Computed values

Formula  Space group  Case  Method  Remark  Result
gaseous NbMe3  -  name: trimethylniobium  ωB97X-D3(BJ)  -  ZPE correction 2.761 eV
single Ni atom adsorbed on Cu(111)  -  -  r2SCAN+rVV10  this method missed its lab check on metal adatoms  atomic adsorption energy with respect to the isolated atom (negative means binding) -3.138 eV
Cl at the Σ5 (001) twist grain boundary in fcc Rh  -  one solute atom per 0.72 nm²  PBEsol  only its sign in r2SCAN was checked against measurements  change in ideal work of separation per segregant atom, Rice-Wang thermodynamic model, segregant remaining at its as-fractured site (negative if embrittling) -3.07 eV
Ge-doped polar orthorhombic Hf0.5Zr0.5O2 (Pca2₁) with Ge on 9.38% of cation sites  -  stress-free, Zr15Hf14Ge3O64 SQS supercell, one configuration  HSE06  not checked against measurements; the polar phase is strongly distorted; uncertain, as one strain is very soft  Hill-averaged bulk modulus 150 GPa; VRH shear modulus 67 GPa
Pt  Fm-3m  interstitial F, under 1 bar of F2, if no compound forms  r²SCAN  not checked against measurements; run without spin, though r2SCAN would give the crystal moments  base-10 logarithm of the solid solubility of fluorine at 100 °C in atoms per matrix atom -35.3; base-10 logarithm of the solid solubility of fluorine at 400 °C in atoms per matrix atom -21.3; base-10 logarithm of the solid solubility of fluorine at 800 °C in atoms per matrix atom -14.8
dissociative electron attachment to gas-phase CrBr3 yielding CrBr2⁻ + Br  -  -  B2GP-PLYP-D3(BJ)//ωB97X-D3(BJ)  not checked against measurements  thermodynamic energy threshold E_thr at 0 K -0.49 eV
the gas-phase dissociation Ru(EtCp)Et → RuEt + EtCp  -  -  B2GP-PLYP-D3(BJ)//ωB97X-D3(BJ)  not checked against measurements; a species has a lower, rearranged form  bond strength (BDE, 0 K) 4.60 eV
c-BAs  -  phosphorus substitutional on boron, neutral charge state  HSE06 (partly with r2SCAN force constants) + T-matrix and Boltzmann transport  the same calculation in r2SCAN missed its lab check; rough, as it's largely extrapolated to long waves; rough, as its electronic state depends on the k-points; the force constants are rough  phonon thermal conductivity at 300 K and a defect density of 1 × 10²¹ cm⁻³ 22.7 W/(m K)
gas-phase dissociative electron attachment e⁻ + TaCl4(OEt) → TaCl3(OEt)⁻ + Cl  -  -  ωB97M-V//ωB97X-D3(BJ)  not checked against measurements; far from the other functionals; spin-contaminated  thermodynamic energy threshold E_thr at 0 K 2.21 eV
zinc-blende GeSi  F-43m  Pb on Si's site, ordered model, neutral, 1e20 defects/cm³  HSE06 (partly with r2SCAN force constants) + T-matrix and Boltzmann transport  the same calculation in r2SCAN missed its lab check; the real, disordered material conducts heat much less well  mode-averaged phonon scattering rate at 0.5 THz due solely to defect-induced mass disorder 0.062 ns⁻¹; mode-averaged phonon scattering rate at 1 THz due solely to defect-induced mass disorder 1.4 ns⁻¹; mode-averaged phonon scattering rate at 1.5 THz due solely to defect-induced mass disorder 16 ns⁻¹; mode-averaged phonon scattering rate at 2 THz due solely to defect-induced mass disorder 220 ns⁻¹; mode-averaged phonon scattering rate at 3 THz due solely to defect-induced mass disorder 55 ns⁻¹; mode-averaged phonon scattering rate at 4 THz due solely to defect-induced mass disorder 39 ns⁻¹
amorphous In-Ga-Zn oxide (In:Ga:Zn = 5:1:6)  -  O atom (bonded to 2 In and 2 Zn; 3.60 Å from the defect) at interstitial H (charge +1; as a hydroxyl; nearest metals Zn at 2.2 Å, Zn at 2.5 Å, In at 2.6 Å, In at 2.7 Å and Ga at 2.9 Å)  r²SCAN  not checked against measurements; a learned potential made the glass; without the cell's charged background, about 0.2 eV higher per unit of positive charge; with the core hole its sign may differ  initial-state O 1s core-level binding energy shift relative to the O average in the defect-free film 0.11 eV; initial-state O 1s core-level shift (CLS) from the same atom's binding energy in the pristine structure 0.26 eV
HCOOH* + O* → HCOO* + OH* step on the (111) surface of Mo  -  -  optB88-vdW//rev-vdW-DF2  the same calculation in rev-vdW-DF2 missed its lab check  activation barrier with respect to the separately adsorbed reactants 0.02 eV
tetragonal Hf2Pd  I4/mmm, #139  r2SCAN lattice parameters and atomic positions  r2SCAN + spin-orbit coupling + Boltzmann transport with a constant relaxation time  the same calculation in r2SCAN missed its lab check on Hall coefficients for a constant mean free path  ordinary Hall effect (OHE) coefficient in a weak a-axis magnetic field at 295 K (negative for electrons) 1.92 ×10⁻¹⁰ m³/C; RH (ordinary, B → 0, B ∥ c, T = 295 K, negative if electron-like) -2.07 ×10⁻¹⁰ m³/C; 295 K ordinary Hall coeff. (low field, avg. over directions, − for electrons, + for holes) 0.591 ×10⁻¹⁰ m³/C
3C-SiC  -  platinum substitutional on silicon, q = +2, defect density 1×10²⁰ cm⁻³, without phonon-carrier scattering  r2SCAN + T-matrix and Boltzmann transport  this method missed its lab check on dopants that give free carriers  mode-averaged phonon scattering rate at 2 THz due solely to defect-induced mass disorder 3.8 ns⁻¹; mode-averaged phonon scattering rate at 3 THz due solely to defect-induced mass disorder 51 ns⁻¹; mode-averaged phonon scattering rate at 4 THz due solely to defect-induced mass disorder 780 ns⁻¹; mode-averaged phonon scattering rate at 6 THz due solely to defect-induced mass disorder 130 ns⁻¹; mode-averaged phonon scattering rate at 8 THz due solely to defect-induced mass disorder 64 ns⁻¹; mode-averaged phonon scattering rate at 12 THz due solely to defect-induced mass disorder 63 ns⁻¹
polar orthorhombic (Pca21) ZrO2 with Sc on 6.25% of the cation sites and compensating vacancies on 1.56% of the O sites  -  (001) film at -3% biaxial strain, one quasi-random Zr30Sc2O63 cell, uniform polarization reversal through the tetragonal structure  r2SCAN+rVV10  this method missed its lab check; real films switch at far lower fields  intrinsic switching field from the maximum slope of the energy path, forward 9.6 MV/cm; ideal coercive field from the steepest point of the switching energy profile, backward 9.3 MV/cm
dissociation of adsorbed SiCl(CH3)2 into adsorbed Si(CH3)2 and Cl on W(110)  -  -  harmonic transition-state theory on RPBE//rev-vdW-DF2  -  log10 of the forward rate constant in s⁻¹ at 200 °C 11.8; log10 of the forward rate constant in s⁻¹ at 300 °C 12.0; log10 of the forward rate constant in s⁻¹ at 400 °C 12.1; log10 of the reverse rate constant in s⁻¹ at 300 °C, per site at unit coverages 6.2